Calculated properties

Formula  Symmetry  Functional  Elastic shear modulus [GPa]  Elastic modulus [GPa]
V2NiIn5  P4/mbm  DFT-r2SCAN  52  131
VMn2Pd3  #38  DFT-r2SCAN  69  177